HSE gives PbIn2PaCl8 in P2/m, No. 10 a computed Eg of 3.23 eV.

r²SCAN predicts that MgRh6Bi4 in P-6m2, No. 187 has a mass density of 11.6 g/cm³.

r²SCAN+rVV10 gives C26H40P2 in P-1, No. 2 an elastic stiffness C45 of 0.0 GPa, an elastic stiffness C46 of -1.2 GPa and an elastic stiffness C56 of -0.4 GPa.

r²SCAN+rVV10 shifted to the HSE06 gap gives Al2SnTe in I-42d a RI at 589 nm (polarization ⊥ c) of 4.23 and a RI at 589 nm (along c) of 4.43.